Calculated properties

- amorphous 1:3:2 indium-gallium-zinc oxide, O atom (neighbours Ga at 1.87 Å (which has 4 O), Zn at 2.13 Å (5 O), Ga at 2.19 Å (5 O), In at 2.26 Å (6 O); 2.6 Å from the defect) at an O vacancy (charge +2; the missing O was bonded to 1 In and 2 Ga; nearest metals In at 2.2 Å, Ga at 2.4 Å, Ga at 2.8 Å, Ga at 2.9 Å and Zn at 3.0 Å), convolved with a 1 eV broadening function, energies calibrated on the observed peak of ZnO: LAK with a full core hole on r2SCAN geometries (remark: such values missed their lab check; a learned potential made the glass) O K-edge absorption onset at a cross section of 0.25 Mb 531.83 eV, center of mass of the O K-edge XAS spectrum between 528 and 548 eV 538.75 eV, position of the 1st of 4 absorption peaks at the O K edge 533.2 eV, position of the 2nd of 4 oxygen K-edge absorption peaks 537.2 eV, position of the 3rd of 4 oxygen K-edge X-ray absorption peaks 540.4 eV, O K-edge XANES peak energy (peak 4 of 4) 543.1 eV
- reaction Ir(Me-amd)(CO)2* → Ir(Me-amd)(CO)* + CO* on Ir(111) precovered with 11.2 Al per nm², 1.61 nm² cell, Me-amd: N,N'-dimethylacetamidinate: RPBE//rev-vdW-DF2 (remark: the barrier may be far too high, as the path may not begin at the reactant's lowest pose; the surface itself rearranges; the search may have missed a lower arrangement of the layer; it binds differently on the clean surface) TS energy shift, covered minus clean surface, gas-referenced 0.27 eV
- ZrAl$_{3}$ [I4/mmm], unsupported 3.66-nm-thick nanosheet with (001) faces, made, D0₂₃-type film of 25 atomic planes, Al termination on both sides, surface cut 2.14 Å above the first Al/Zr plane beneath, T = 300 K, I ∥ [110]: PBEsol + non-self-consistent spin-orbit coupling on rescaled r2SCAN geometries (remark: not checked against measurements) Sharvin conductance per unit width with E$_{F}$ shifted by -0.2 eV 19.1 G₀/nm, Sharvin conductance per unit width with E$_{F}$ shifted by -0.1 eV 19.9 G₀/nm, Sharvin conductance per unit width with E$_{F}$ shifted by +0.1 eV 21.3 G₀/nm, Sharvin conductance per unit width with E$_{F}$ shifted by +0.2 eV 23.4 G₀/nm
- AlTa$_{2}$C [P6$_{3}$/mmc], diffusion of interstitial rhodium: optB86b-vdW on r2SCAN geometries (remark: not checked against measurements) migration barrier within the (001) plane 0.56 eV, upper limit on the migration energy for diffusion in all three dimensions 9.29 eV, dissolution energy of Rh at the rate-limiting saddle point (reference: bulk rhodium) 0.87 eV
- TaN [P$\bar{6}$2m], rhenium dopant on a tantalum site, most favorable crystallographically distinct site, rich conditions limited only by the pure elements or spontaneous vacancies, no other intermetallics or compounds included: RPBE on r2SCAN geometries (remark: not checked against measurements; may not be converged with the cell's size) solution energy of Re under Ta-rich conditions, relative to bulk Re 3.09 eV, solution energy of Re under N-rich conditions, relative to bulk Re 1.13 eV
- hydroxylated α-Al$_{2}$O$_{3}$(0001) surface bearing 15.3 bridging OH per nm², reaction O-H* + Al(OMe)3 → O-Al(OMe)2* + MeOH (first ligand exchange), 1.37 nm² supercell: r2SCAN+rVV10 vacuum-referenced highest occupied level of the reacted slab once any volatile product has desorbed -5.79 eV, lowest unoccupied energy level of the product slab with respect to vacuum, without any gaseous by-product -0.86 eV, difference in surface-normal dipole per cell, reacted surface without any gaseous product minus the step's starting surface (positive towards the vacuum) -0.49 e Å
- reaction in water in which H$_{2}$O$_{2}$, acting with HF, oxidizes the Si–Ge bond of Si(OH)$_{3}$-GeH$_{3}$ (a molecular model of SiGe), 1 mol dm⁻³ preassociated etchant, 3 further water molecules treated explicitly, oxidation in more than one elementary step: ωB97M-V/SMD//B3LYP-D4 (remark: this method missed its lab check; the change with temperature is unreliable; ωB97M-V's barriers for Ge and SiGe are far above those from measured etch rates) Gibbs free energy of activation ΔG‡ at 80 °C for the greatest climb from the reactants or any previously reached minimum 113.1 kJ mol⁻¹, lg(k/s⁻¹) per bond from Eyring theory at 80 °C and c(preassociated etchant) = 1 mol/L -3.9
- SiC [F-43m], Ta on Si's site at the Si core of the 30° Shockley partial, Burgers vector 1/6⟨112⟩, line along ⟨110⟩, glide plane (111), core structure: glide set, with its core atoms paired along the line, one defect per 12.3 Å of line: DFT (r2SCAN) (remark: this method missed its lab check in Si) binding energy to the dislocation (positive = attractive) at a Fermi level 0.49 eV above the VBM 0.71 eV, binding energy to the dislocation (positive = attractive) at a Fermi level 1.72 eV above the VBM 0.71 eV
- gas-phase dissociation RhCp(vtms)(CO) → RhCp(CO) + SiMe3(vinyl), vtms: vinyltrimethylsilane: ωB97M-V//ωB97X-D3(BJ) (remark: not checked against measurements; a ground state's spin is unsure) BDE at 0 K 1.97 eV
- amorphous 1:4:1 indium-gallium-zinc oxide, Ga atom (neighbours O at 1.83, 1.85, 1.89 and 1.94 Å; nearest metal Ga at 3.13 Å; 4.45 Å from the defect) at an O vacancy (charge +1; the missing O was bonded to 2 Ga and 1 Zn; nearest metals Ga at 1.7 Å, Ga at 2.5 Å, Zn at 2.6 Å, Ga at 2.9 Å and Ga at 3.5 Å): LAK on r2SCAN geometries (remark: not checked against measurements; a learned potential made the glass; it may ionize in a larger cell; the isotropic part lacks core polarization; this form is never the stable one in HSE06) ⁶⁹Ga isotropic hyperfine coupling constant 168 MHz, principal hyperfine parameter A$_{ii}$(⁶⁹Ga), smallest by absolute value 164 MHz, ⁶⁹Ga HFC tensor principal value of intermediate magnitude 164 MHz, largest-magnitude principal value of the ⁶⁹Ga hyperfine tensor 177 MHz
- amorphous In-Zn oxide (In:Zn = 1:2), In atom (bonded to 6 O; to 5 O without the defect; 3.55 Å from the defect) at an O vacancy (charge 0; the missing O was bonded to 5 Zn; nearest metals Zn at 1.7 Å, Zn at 1.8 Å, Zn at 2.0 Å, Zn at 2.1 Å and Zn at 2.5 Å): HSE06 on r2SCAN geometries (remark: such values missed their lab check, which had only other elements; a learned potential made the glass; it may ionize in a larger cell) ¹¹⁵In NMR quadrupolar coupling parameter C_Q 115 MHz
- diamond (C), substitutional iridium dopant, -1 charge state, excluding phonon scattering by free carriers: HSE06 (partly with r2SCAN force constants) + T-matrix and Boltzmann transport (remark: the same calculation in r2SCAN missed its lab check on dopants that give free carriers; from a small supercell, whose images affect the defect strongly; the force constants are rough) defect concentration n$_{d}$ that lowers κ$_{L}$ by 10% at 300 K 7.7e+17 cm^-3, defect concentration n$_{d}$ that lowers κ$_{L}$ by 50% at 300 K 1.1e+19 cm^-3
- bilayer of GaSe-type Ga2SeTe (Se-Ga-Ga-Te from the bottom) on ZrSe2 in AbC AbbA stacking, stacking notation starts at the bottom, capitals mark anions, common in-plane lattice imposed on the layers: rev-vdW-DF2 with spin-orbit coupling (remark: not checked against measurements; rough, as the gap is nearly or fully closed) VBM at Γ relative to the vacuum level above -4.664 eV, VBM weight on layer 1 from the bottom 0.00 %, VBM weight on layer 2 from the bottom 100 %, vacuum-aligned CBM at M (top-side vacuum reference) -4.726 eV, layer-resolved CBM weight (layer 1, numbered bottom to top) 97 %, layer-resolved CBM weight (layer 2, numbered bottom to top) 3 %
- exchange reaction TaH$_{2}$I$_{3}$(g) + BH$_{3}$(g) → TaH$_{3}$I$_{2}$(g) + BH$_{2}$I(g): collision-limit rate theory on ωB97M-V//ωB97X-D3(BJ) (remark: not checked against measurements; no saddle was found, and the real rate may be far lower; the pair may be trapped as a complex) upper bound on log10(k$_{∞}$/cm³ molecule⁻¹ s⁻¹) at 100 °C -17.7, upper bound on log10(k$_{∞}$/cm³ molecule⁻¹ s⁻¹) at 200 °C -15.5, upper bound on log10(k$_{∞}$/cm³ molecule⁻¹ s⁻¹) at 300 °C -14.0, upper bound on log10(k$_{∞}$/cm³ molecule⁻¹ s⁻¹) at 400 °C -13.0
- HfSiO4 [I41/amd], Sc on Hf's site, charge +1, spin 1, about C1 symmetry, nucleus: Sc with 8 O at 2.05 to 2.77 Å, part of the defect, 2.29 Å from the atom with the most spin: hybrid DFT (HSE06) (remark: transition-metal guests' couplings missed their lab check; a lower, rearranged state exists) Fermi contact hyperfine coupling of ⁴⁵Sc -7.81 MHz, anisotropic hyperfine constant b of ⁴⁵Sc (A∥ = a + 2b) -0.39 MHz
- monoclinic HfO2 [P21/c], Ca on Hf's site next to W on Hf's site, charge -1, spin 1/2, about C1 symmetry, nucleus: O with 1 W at 1.90 Å, 1 Hf at 2.07 Å and 1 Ca at 2.38 Å, 1.9 Å from the atom with the most spin: PBEsol on HSE06 geometries (remark: the sign means little, as η is near 1) e²qQ/h for ¹⁷O -2.57 MHz
- amorphous indium gallium oxide with an atomic In:Ga ratio of 2:1, O atom (neighbours Ga at 1.80 Å (which has 4 O), In at 2.15 Å (6 O), In at 2.16 Å (6 O); 3.25 Å from the defect) at an O vacancy holding two H (charge 0; as two H on metals; the missing O was bonded to 2 In and 2 Ga; nearest metals Ga at 2.0 Å, Ga at 2.0 Å, In at 2.6 Å, In at 2.6 Å and Ga at 3.5 Å): DFT (r2SCAN) (remark: not checked against measurements; a learned potential made the glass; with the core hole its sign may differ) ΔE$_{B}$(O 1s, initial state) with respect to the pristine-film O average -0.16 eV, O 1s binding energy shift in the initial-state approximation, relative to the same atom without the defect -0.44 eV
- (0001) face of beta-Si$_{3}$N$_{4}$ carrying 6.0 OH and 6.0 NH groups per square nanometer, etch step (*N)2(*NH)SiF + HF(g) → (*N)2SiF2···*NH2 (HF adding across the Si-N back bond (to *NH)), 1.50 nm² surface cell: RPBE//r2SCAN+rVV10 (remark: not checked against measurements; the surface is metastable, as it has a lower form) pre-reaction adsorption energy (negative = favorable) -0.30 eV
- ScAl [Pm-3m], Ga on Al's site: optB86b-vdW on r2SCAN geometries (remark: not checked against measurements) Ga impurity formation energy, referenced to bulk Ga and bulk Al -0.26 eV
- Al(acac)(CH$_{3}$)$_{2}$* → Al(CH$_{3}$)$_{2}$* + acac* on Pt(111), acac: acetylacetonate: RPBE//rev-vdW-DF2 (remark: a reactant or product has no intact minimum; further bonds break past the saddle) TS energy vs. gas-phase reactant 1.06 eV
- amorphous gallium zinc oxide with an atomic Ga:Zn ratio of 2:1, O atom (bonded to 2 Ga and 1 Zn; 3.02 Å from the defect) at interstitial H (charge +1; as a hydroxyl; nearest metals Ga at 2.3 Å, Zn at 2.5 Å, Zn at 2.5 Å, Ga at 2.9 Å and Ga at 3.1 Å): DFT (r2SCAN) (remark: not checked against measurements; a learned potential made the glass; without the cell's charged background, about 0.2 eV higher per unit of positive charge; with the core hole its sign may differ) ΔE$_{B}$(O 1s, initial state) with respect to the pristine-film O average 0.15 eV, O 1s binding energy shift in the initial-state approximation, relative to the same atom without the defect 0.09 eV
- reaction Rh(EtCp)(cod)* → Rh(cyclo[CH2CH2CHCHCH2CHCHCH])(EtCp)* + H* on Rh(111) precovered with 1.3 (EtCp) per nm², 1.57 nm² cell, cod: 1,5-cyclooctadiene: harmonic transition-state theory on RPBE//rev-vdW-DF2 (remark: any barrier to entering the layer is left out; may be too fast, as any rise to the separated fragments isn't counted) log10 of the probability of reaction per impinging gas molecule at 300 °C, provided the layer does not block it -19.7
- Ni_Sc substitutional defect at the Σ3 (112)/[1$\bar{1}$0] symmetric tilt GB in L1₂ Al$_{3}$Sc, solute concentration per unit boundary area: 0.61 nm⁻²: DFT-PBEsol (remark: not checked against measurements) E$_{seg}$ (best site, relative to the matching site in bulk Al$_{3}$Sc, negative if bound) -1.06 eV
- an extra S atom in amorphous TiSi, in one cell, at the most stable site, with nearby atoms Ti 2.39, Ti 2.41, Ti 2.45, Ti 2.46, Ti 2.46, Ti 2.48 Å away, without zero-point energy: RPBE on rescaled r2SCAN geometries (remark: not checked against measurements; a site's energy may be too low, if the glass itself settled; a most stable site has a host atom moved to another place, and a lower one may have been missed; a learned potential made the glass) solution energy per atom at the most stable site relative to triplet S$_{2}$ gas -1.72 eV